Crystal, Space group, System, Method, Remark, Result
cubic diamond (carbon), -, "substitutional In, in its lowest form at each charge", DD-r2SCAN, -, ε(0/-1) − E_v 1.80 eV; pressure coefficient of the (0/-1) transition level relative to the valence band maximum 2 meV/GPa; pressure coefficient of the energy separation from the (0/-1) level up to the CBM 3 meV/GPa
4H-carborundum, P6₃mc, "carbon divacancy (V_C–V_C), in its lowest form at each charge", HSE06, not checked against measurements, ε(+2/+1) − E_v 1.35 eV; pressure coefficient of the (+2/+1) transition level relative to the valence band maximum -5 meV/GPa; pressure coefficient of the energy separation from the (+2/+1) level up to the CBM 8 meV/GPa
substitutional defect Se_Zr in an unsupported 1T-ZrSe₂ sheet one monolayer thick, -, -, HSE06, the carrier is lower when delocalised; one charge is never the lowest in HSE06 (negative U); such values missed their lab check, ε(0/-1) − E_v 1.44 eV; E_c − ε(0/-1) -0.24 eV; (0/-1) transition level referenced to vacuum -4.74 eV; ε(-1/-2) − E_v 1.13 eV; E_c − ε(-1/-2) 0.08 eV; (-1/-2) transition level referenced to vacuum -5.05 eV
Mg_W point defect in suspended monolayer 2H-WS₂, -, -, HSE06, such values missed their lab check, ε(+1/0) − E_v 0.17 eV; E_c − ε(+1/0) 2.19 eV; (+1/0) transition level referenced to vacuum -5.94 eV; ε(0/-1) − E_v 1.16 eV; E_c − ε(0/-1) 1.20 eV; (0/-1) transition level referenced to vacuum -4.96 eV